First-principles data

formula	space group	case	functional	result
NaPd3Ge2	Imma	(011) surface	DFT (r2SCAN)	surface energy 1.05 J/m²
orthorhombic lanthanum yttrium oxide	Pnma	-	hybrid DFT (HSE06)	calculated least direct gap 6.34 eV
VAgP$_2$Se$_6$	P1	-	hybrid DFT (HSE06)	calculated band gap 1.53 eV
iron gallium selenide (Fe$_3$GaSe$_2$)	P6$_3$/mmc	-	DFT (r2SCAN)	shear modulus 13 GPa; Young's modulus 35 GPa